First-principles data

HSE06 hybrid DFT run on BaCaCuO3 (Immm, no. 71), configurationally random alloy finished: computed band gap = 2.78 eV